Computed values

## ordered Mo0.25W0.75 (space group #225)
WC results
remark: doubtful: it includes the strain energy of another functional's geometry
energy of mixing from Mo and W in the Im-3m structure: -4.057 meV/atom